{"compound": "gaseous (CH2SiH2)2", "system": "name: 1,3-disilacyclobutane", "method": "G0W0@ωB97X-D3(BJ)//ωB97X-D3(BJ)", "remark": "not checked against measurements", "binding energy of occupied level 11, counted from the highest, with levels of like energy grouped [eV]": 21.3, "binding energy of occupied level 12, counted from the highest, with levels of like energy grouped [eV]": 23.0}